AgPbP in R3m by HSE06 (remark: without LO-TO splitting) -> highest phonon wavenumber at q = 0 (without LO–TO splitting) 366 cm^-1